First-principles data

## Ca3Ga2Sn2 (Immm)
DFT (r2SCAN) results
colour CIELAB (L*): 74
colour CIELAB (a*): 0.00
colour CIELAB (b*): -4
colour CIELAB (C*): 4

## TaNbCrRu (F-43m)
DFT (r2SCAN) results
colour CIELAB (L*): 84
colour CIELAB (a*): 1
colour CIELAB (b*): 4
colour CIELAB (C*): 4

## ordered Zr2Sn0.5Si0.5 (P4/mcc)
DFT (r2SCAN) results
colour CIELAB (L*): 75
colour CIELAB (a*): 2
colour CIELAB (b*): 2
colour CIELAB (C*): 3

## V2Zn (Fmmm)
DFT (r2SCAN) results
colour CIELAB (L*): 78
colour CIELAB (a*): 0.00
colour CIELAB (b*): 0.00
colour CIELAB (C*): 0.00

## Pd3Ga2 (R-3m)
DFT (r2SCAN) results
colour CIELAB (L*): 80
colour CIELAB (a*): 5
colour CIELAB (b*): 15
colour CIELAB (C*): 16

## ScHfIrPd (F-43m)
DFT (r2SCAN) results
colour CIELAB (L*): 71
colour CIELAB (a*): 12
colour CIELAB (b*): 18
colour CIELAB (C*): 22

## EuAcPd4 (F-43m)
DFT (r2SCAN) results
colour CIELAB (L*): 79
colour CIELAB (a*): 1
colour CIELAB (b*): 8
colour CIELAB (C*): 8

## Sc3AuC (P-6)
DFT (r2SCAN) results
colour CIELAB (L*): 72
colour CIELAB (a*): 3
colour CIELAB (b*): 1
colour CIELAB (C*): 3